Simulation summary

crystal	system	method	interatomic distance in the O–Si bond to the surface before momentum transfer [Å]	O-C bond length within the group (before the kick) [Å]	mean C-H bond length within the group (before the kick) [Å]	total QTAIM charge of the group prior to recoil [e]	net Bader charge of the kicked oxygen atom prior to recoil [e]	mean Bader charge ⟨q_Si⟩ of its bonding partners before the recoil [e]
α-cristobalite SiO2(101) with 4.9 OCH3 per nm²	recoil ejection of O(CH3) from the surface, entire O(CH3) fragment knocked perpendicularly away from the surface, initially held by 1 O–Si bond with its O atom 1.83 Å lower than the highest atom, lateral cell area 1.63 nm², 0 K	r²SCAN	1.61	1.43	1.09	-0.79	-1.39	3.23